Simulation summary

Al2PAs [Pca21], (100) surface, 10.2 Å film by DFT-HSE06 => calculated energy gap 2.00 eV
ZrNb4Mn5 [P4/mmm] by DFT-HSE06 (remark: doubtful: it includes the strain energy of another functional's geometry) => formation energy 0.54 eV atom⁻¹